Simulation summary

r2SCAN+rVV10 predicts that the (011) surface of Ti3N2 [Immm] has a surface energy of 2.65 J/m2.